DFT results

According to rev-vdW-DF2, a bilayer of BiTeCl (Te-Bi-Cl from the bottom) in AbC BcA stacking (sites lettered from the bottom, anions in capitals) (remark: not checked against measurements) has an electrostatic potential of the top vacuum region relative to the bottom one of -1905.6 mV, a wavenumber of the rigid-layer shear mode of 12.3 cm⁻¹ and an interlayer breathing frequency ω_LB in the rigid-layer model of 22.9 cm⁻¹.
According to rev-vdW-DF2, a bilayer of GaSe-type Ga2SSe (S-Ga-Ga-Se from the bottom) on HfS2 in AbC AbbA stacking (sites labeled bottom to top, uppercase for anions and lowercase for cations, strained to the same lattice parameter) (remark: not checked against measurements) has an electrostatic potential of the top vacuum region relative to the bottom one of 255.9 mV, a wavenumber of the rigid-layer shear mode of 16.4 cm⁻¹ and an interlayer breathing frequency ω_LB in the rigid-layer model of 29.5 cm⁻¹.